Calculated properties

Crystal & Space group & System & Functional & Remark & Result \\
\hline
splitting of a free NiCl$_2$(NH$_3$) molecule into neutral NiCl(NH$_3$) and Cl fragments & - & - & ωB97M-V//ωB97X-D3(BJ) & not checked against measurements & energy required to break the bond at T = 0 K 3.23 eV \\
atomic Br adsorbed on bare CoSi2(111), ending in a Si-Co-Si trilayer & - & 0.91/nm² coverage & RPBE & not checked against measurements & adsorbate binding energy E$_b$ (more negative = stronger binding) -2.43 eV; adsorption energy with respect to 1/2 Br$_2$(g) -1.31 eV \\
hexafluoroacetylacetone (enol) adsorbed on Si(100)-(2×1), with one OH and one H on each dimer, and every OH on the same side of the row & - & coverage 0.85 per nm², intact & r2SCAN+rVV10 & at best metastable, as a reacted form is lower in r2SCAN+rVV10 & closest H···O hydrogen-bonding contact, surface O-H as donor 1.86 Å; largest O-H bond length change upon adsorption -0.010 Å \\
the reaction CCHCHC* → CHCHC* + C* on Ir(111) & - & - & rev-vdW-DF2 & this method missed its lab check & transition-state energy relative to the adsorbed reactant 1.65 eV \\
isolated neutral Ar–Rh diatomic system & - & lowest state identified, atoms colliding head-on, vs. initial relative kinetic energy & scalar-relativistic LDA & not checked against measurements & distance of closest approach r$_0$ at E = 1000 eV 0.565 Å; distance of closest approach r$_0$ at E = 3000 eV 0.3869 Å \\
wurtzite GaN & P63mc & interstitial F, charge -1 & DFT-r2SCAN & - & fluorine–gallium separation for the 4th to 6th closest neighbouring gallium atoms 2.56 Å; F–Ga stretching force constant for the 4th to 6th nearest Ga atoms -0.3 eV/Å² \\
SiH(NMe2)3 adsorbed on amorphous Al2O3 with 7.2 F per nm² & - & coverage 0.90 per nm², intact & rev-vdW-DF2//r2SCAN+rVV10 & not checked against measurements; one small patch, and a learned potential made the glass; the surface is metastable, as it has a lower form & adsorbate binding energy E$_b$ (more negative = stronger binding) -1.72 eV \\
gas-phase reaction SiEtF3 → SiEtF2 + F & - & - & a collision-limit estimate on PBE0-D3(BJ) & not checked against measurements & maximum possible log10 k∞ at 200 °C, k∞ in s⁻¹ -54.8; maximum possible log10 k∞ at 300 °C, k∞ in s⁻¹ -42.2; maximum possible log10 k∞ at 400 °C, k∞ in s⁻¹ -33.3 \\
NH$_3$* + Cl* -> NH$_2$* + HCl* on Al/Co-terminated CoAl (110) & - & - & RPBE//rev-vdW-DF2 & - & E$_a$ relative to separately adsorbed reactants 1.77 eV \\
Cu(110) + 2.8 I/nm² (adsorbed on the bare surface) & - & reaction I(g) → I(surface), simulation cell with a 0.72 nm² cross-section parallel to the surface & rev-vdW-DF2//r2SCAN+rVV10 & r2SCAN+rVV10 missed its lab check & average reaction energy from zero to this coverage -3.08 eV \\
amorphous oxide of In and Ga in the atomic ratio 1:2 & - & O atom (bonded to 2 In and 1 Ga at 1.85 to 2.14 Å), defect-free, melt-quenched sample 1 & DFT-r2SCAN & such values missed their lab check; a learned potential made the glass & NQCC C_Q for ¹⁷O 4.20 MHz; electric field gradient asymmetry parameter 0.18 \\
Pca2₁ ZrO$_2$ with 6.25% Ce on the cation sites & - & -3% biaxial strain relative to the polar phase's (001) plane, lowest-energy orientation for this phase, one Zr$_{30}$Ce$_2$O$_{64}$ SQS cell & HSE06 on r2SCAN+rVV10 geometries & not checked against measurements & relative energy with respect to the ferroelectric Pca2_1 film -57.0 meV per formula unit \\
rutile TiO$_2$ supercell of 8 formula units containing 1 oxygen vacancy and 2 N substituting for O & - & single-domain Imm2 phase, lowest-energy configuration sampled, clamped at its stress-free lattice, 0 K, parent rutile axes ordered a ≤ b & r2SCAN+rVV10 with PBEsol's Born charges and ε∞ & this method missed its lab check; undoped rutile TiO2 comes out much too soft & average static permittivity ⟨ε$_s$⟩ 67.5; a-axis static dielectric constant 57.5; b-axis static dielectric constant 57.5; static permittivity parallel to the c axis 87.6 \\
tungsten (W) & Pm-3n & cobalt at a substitutional site (CoW), most stable of the symmetry-inequivalent sites & PBEsol on r2SCAN geometries & - & μ(Co) 0.0 μ_B \\
the gas-phase dissociative electron attachment e⁻ + Mg(NMe2)(OH) → Mg(NMe2) + OH⁻ & - & - & r2SCAN-D4//ωB97X-D3(BJ) & not checked against measurements & thermodynamic threshold energy at 0 K 2.84 eV \\
InGaZnO4 & P2/m & Ag on Ga's site, Ga and Zn ordered in rows, charge -2, atom: Zn with 5 O at 1.98 to 2.06 Å, 3.1 Å from the defect & DFT-r2SCAN & - & ground-state Bader charge of Zn 1.34 e; Bader charge difference Δq of Zn (defective minus pristine crystal) 0.01 e \\
the gas-phase ion-pair formation e⁻ + ZnCl2(AsH3) → ZnCl(AsH3)⁺ + Cl⁻ + e⁻ & - & - & r2SCAN-D4//ωB97X-D3(BJ) & not checked against measurements & thermodynamic threshold energy at 0 K 7.27 eV \\
α-AlF3(01-12) with one added AlF3 unit & - & ligand transfer F* + SiCl3(CH3) → Cl* + SiFCl2(CH3), which hands Cl to the added Al atom (originally bonded to 5 F), 1.92 nm² cell & HSE06-D3(BJ)//r2SCAN+rVV10 & r2SCAN+rVV10 missed its lab check on barriers; a lower path may exist; the barrier may be largely the molecule's release from another site & activation barrier relative to the adsorbed state 1.59 eV; transition-state energy vs. reactants at infinite separation 0.82 eV; reverse barrier from the adsorbed products 2.10 eV; overall barrier including desorption (largest rise from any state to a later one) 1.59 eV \\
Si0.5Ge0.5(100), with OH on each dimer's Si and H on its Ge, on alternate sides of the row, after replacing 1.6 OH per nm² by F & - & reaction OH(surface) + HF(g) → F(surface) + H2O(g), simulation cell with a 1.23 nm² cross-section parallel to the surface & RPBE//r2SCAN+rVV10 & r2SCAN+rVV10 missed its lab check on metals; one random arrangement of the alloy & average reaction energy from zero to this coverage -0.44 eV; ΔE$_r$ averaged over the coverage interval starting at 0.8 nm⁻² and ending at this coverage -0.44 eV \\
an extra Na atom in porous organosilicate glass (SiCOH) with two methyl groups to three Si & - & mean over cells' lowest sites & DFT-r2SCAN & not checked against measurements; the glass is a bond-switching model & ε(+/0) − E$_v$ 5.21 eV \\
H on O's site in a stack of amorphous HfO2 between W(110) electrodes with 6.2 more O per nm² & - & 1.3 Å from the electrode's outer plane at interface 1, at a site bonded to 1 Hf + 2 W, 8.8×10¹³ per cm² & DFT-HSE06 & one site in one model; only its sign was checked against measurements & electron barrier shift (positive for an increase in effective work function) -0.08 eV \\
3-layer stack of GaSe in AbbA BaaB AbbA stacking & - & stacking sequence read from the bottom up, capital letters denote anions & HSE06 on r2SCAN+rVV10 geometries & not checked against measurements & change in average atomic-site electrostatic potential from layer 1 to layer 2 (numbered from the bottom up) 8.5 mV; change in average atomic-site electrostatic potential from layer 2 to layer 3 (numbered from the bottom up) -8.5 mV \\
reaction cyclo[CH(SiH3)CHCHCHCH]* → cyclo[CH(SiH2)CHCHCHCH]* + H* on Si-terminated C49-TiSi2(021) (axes a < c < b) & - & - & RPBE//rev-vdW-DF2 & - & transition-state energy relative to the adsorbed reactant 0.37 eV; transition-state energy referenced to the vapor-phase reactant 0.25 eV \\
gaseous MoSCl & - & name: chlorosulfidomolybdenum & ωB97M-V//ωB97X-D3(BJ) & - & S 3p contribution to the orbital occupied by the extra electron at the optimized anion geometry 47 %; Mo 4d contribution to the orbital occupied by the extra electron at the optimized anion geometry 43 %; Cl 3p contribution to the orbital occupied by the extra electron at the optimized anion geometry 4 %; share of the attached electron's orbital in the relaxed anion not accounted for by the isolated atoms' occupied shells 6 %; √⟨r²⟩ of the excess-electron orbital at the anion's equilibrium structure 1.9 Å \\
gas-phase reaction PH2Br → PH + HBr & - & - & ωB97M-V & - & magnitude of the imaginary frequency at the transition state 690 cm⁻¹; internuclear distance of the partially broken P-H bond in the activated complex 2.360 Å; internuclear distance of the partially broken P-Br bond in the activated complex 2.541 Å; Br-H distance of the forming bond at the TS 1.439 Å \\
antipolar orthorhombic (Pbca) Hf0.5Zr0.5O2 with Ga on 12.5% of the cation sites and Nb on 12.5% of the cation sites & - & stress-free, one quasi-random Hf12Zr12Ga4Nb4O64 cell & r2SCAN+rVV10 & - & Nb effective coordination number 6.6; mean Nb bond length 2.045 Å; O effective coordination number 3.3; mean O bond length 2.108 Å \\
gas-phase dissociative electron attachment e⁻ + Co(CO)(NO)(NCMe) → Co(NO)(NCMe)⁻ + CO & - & NCMe: acetonitrile & B2GP-PLYP-D3(BJ)//ωB97X-D3(BJ) & not checked against measurements & thermodynamic threshold energy at 0 K 0.49 eV \\
polar orthorhombic (Pca21) ZrO$_2$ with Ni on 6.25% of the cation sites and compensating vacancies on 3.12% of the O sites & - & stress-free, one Zr$_{30}$Ni$_2$O$_{62}$ SQS, homogeneous ferroelectric reversal, oxygen shifting across the cation planes via the Pbcm phase & r2SCAN+rVV10 & - & mean anion shift relative to the cation sublattice 0.771 Å; path-averaged dynamical charge of the anion -1.99 e \\
antiparallel bilayer of MoS2 with its upper layer shifted 5/6 of the cell's long diagonal from AbA AcA stacking & - & sites lettered from the bottom, anions in capitals, AbA BaB is at 1/3 & r2SCAN+rVV10 & not checked against measurements & total energy referenced to the AbA BaB-stacked structure 46.18 meV per unit cell; vdW gap d$_{vdW}$ (atomic plane to atomic plane) 3.463 Å \\
an isolated pair of neutral Rb and Pb atoms & - & lowest electronic state found, classical scattering by the repulsive part of the potential, by centre-of-mass energy & scalar-relativistic ωB97M-V & not checked against measurements & diffusion cross section at 100 eV 5.76 Å²; diffusion cross section at 300 eV 3.59 Å²; diffusion cross section at 1000 eV 2.02 Å²; diffusion cross section at 3000 eV 1.10 Å² \\
Mo self-diffusion along the Σ9 (114)[1-10] symmetric tilt grain boundary in bcc Mo & - & - & DFT-PBEsol & the same calculation in r2SCAN missed its lab check & vacancy migration barrier along [1-10] (Mo vacancy) 1.02 eV; vacancy migration barrier along [22-1] (Mo vacancy) 1.02 eV; E$_m$(Mo_i) along [1-10], self-interstitial 0.47 eV; E$_m$(Mo_i) along [22-1], self-interstitial 0.80 eV \\
La dissolved interstitially in low-k organosilicate glass (SiCOH) with two CH3 groups for every three Si & - & average of the lowest-energy sites of the cells & HSE06 on r2SCAN geometries & not checked against measurements; the glass is a bond-switching model & ε(2+/+) − E$_v$ 2.36 eV; ε(+/0) − E$_v$ 5.75 eV \\